formula & symmetry & theory & bulk modulus [GPa] \\
\hline
BaSrZrSnO6 & F-43m & MACE-MPA-0 (machine-learned potential) & 144 \\
La4O2Se3S & Pmc21 & SevenNet-l3i5 (machine-learned potential) & 55 \\
Zn$_{7}$CdS$_{4}$Se$_{3}$Te & Pm & Stillinger-Weber (force field) & 80 \\
Fe$_{3}$CoNi$_{4}$ & Pm & EAM (force field) & 144 \\
zinc-blende SnC & F-43m & MACE-MPA-0+D3(BJ) (machine-learned potential) & 161 \\
Nb5MoN6 & P-6m2 & PET-MAD-S 1.6 (machine-learned potential) & 246 \\
Pt$_{3}$Au & Pm$\bar{3}$m & r2SCAN & 240 \\
LaYB$_{4}$C$_{4}$ & P4/m & PBE & 167 \\